Computed values

formula & symmetry & case & theory & calculated smallest direct gap [eV] \\
\hline
AlSiTe & R-3m & +1.5% shear strain between [1-100] and [0001] & r²SCAN+rVV10 & 1.563 \\